First-principles data

- intermetallic Au$_{2}$PdAg [F$\bar{4}$3m]: DFT-PBEsol (remark: without LO-TO splitting) top optical phonon 172 cm-1